{"formula": "MgZn3Se4", "sg": "I-42m", "xc": "the RPA on the rivals' mixture (on r2SCAN's orbitals)", "energy above the mixture of competing phases (RPA) [meV atom⁻¹]": 7}